According to BEEF-vdW, Zn substituting for Ni (next to 1 Cr and 11 Ni) in CrNi8 [I4/mmm] (1 in 24) (remark: doubtful: it includes the strain energy of another functional's geometry) has a ΔE_sub of -0.34 eV.
At the PET-OMat-S (machine-learned potential) level, C incorporated on the N sublattice (C(N)) in AgH₃NBr [P2₁/m] (1 of 12 replaced) shows a ΔE_sub of 2.51 eV.
According to LDA, Al incorporated on the Ga sublattice (Al(Ga)) (5-fold site) in PuGa₆ [P4/nbm] (1 of 24 replaced) (remark: not the ground state; doubtful: it includes the strain energy of another functional's geometry) has a ΔE_sub of 0.25 eV.
At the PBEsol level, Mn substituting for V (site 1 of 3) in V3RuRh4 [Amm2] (1 in 12) shows a ΔE_sub of 0.57 eV.
At the LDA level, In incorporated on the Be sublattice (In(Be)) in Be₂Zn₂STe₃ [P-4m2] (1 of 8 replaced) (remark: doubtful: it includes the strain energy of another functional's geometry) shows a ΔE_sub of 1.13 eV.
According to HSE06, As incorporated on the Se sublattice (As(Se)) (4-fold site) in La₂Se₃ (dilanthanum triselenide) [P2₁/m] (1 of 24 replaced) has a ΔE_sub of 2.52 eV.
At the HSE06 level, Hf incorporated on the Mo sublattice (Hf(Mo)) in Mo₂C (molybdenum hemicarbide) [P-31m] (1 of 18 replaced) (remark: doubtful) shows a ΔE_sub of -1.43 eV.
According to PET-OMat-S (machine-learned potential), As incorporated on the Al sublattice (As(Al)) (12-fold site) in phi-Mn₃Al₁₀ (1 of 20 replaced) has a ΔE_sub of 0.46 eV.